Within WC, cubic Sn3Pb (Pm-3m) (remark: doubtful: it includes the strain energy of another functional's geometry) is found to have a ΔH_mix from the Fm-3m end members Pb and Sn of 9.492 meV/atom.